DFT results

crystal	symmetry	method	remark	energy of mixing from Sc3CoNi2 and Sc3CoPt2 in the P4/mmm structure [meV/atom]
Sc6Co2NiPt3	I4mm	HISS	doubtful	-15.53